Calculated properties

compound, system, method, remark, ground-state Bader charge of Co [e], Bader charge of Co with the core hole (hole charge included) [e], local spin magnetic moment on Co in the ground state [μ_B], "Co local magnetic moment (spin part, with core hole) [μ_B]"
clean Co(0001), "surface Co atom (bonded to 9 Co, and to O of the adsorbate; 0.1 Å above the adsorbate-free surface's top heavy atom) beside reacted WOCl4 (split into Cl3OW (on Co) and Cl (on Co)), coverage 1.19 per nm²", r2SCAN on r2SCAN+rVV10 geometries, other products may be lower, 0.16, 0.04, 1.83, 0.51